First-principles data

crystal & space group & case & method & remark & filled surface states above valence top [eV] & tensile surface stress averaged over directions [N/m] \\
\hline
Y₂O₂(CN₂) & P3̄m1 & (011̄1)-oriented surface, top layer O, then N & DFT (r2SCAN) & - & 0.25 & 1.5 \\
Er₂O₂Se (011̄1) & P3̄m1 & top layer O, then Er & DFT (r2SCAN) & 4f levels left out & 0.20 & 1.7 \\
SrNi(SeO₄)₂ (112̄12) & R3̄ & top layer O (out of SrNiSe₂O₆), then O, SrNiSe₂O₅ (out of SrNiSe₂O₆) and O & r2SCAN+U & - & 0.42 & 0.4 \\
double perovskite Ba₂ScNbO₆ (110) & Fm3̄m & top layer a half layer of O, then a half layer of O and Ba₂ScNbO₂ & DFT (r2SCAN) & - & 0.22 & -0.2 \\